DFT results

Experiment gives unstrained ZnTiO3 (R-3) a band gap of 3.1 eV. With HSE06, we obtain for ilmenite-type ZnTiO3 [R-3] (+0.5% uniaxial strain along [0001]) a computed minimum vertical band gap of 4.860 eV, a hole conductivity effective mass (directional harmonic mean) of 1.346 m_0, a strain energy of 0.102 meV atom⁻¹ and a uniaxial stress σ (positive in tension) of 1.110 GPa.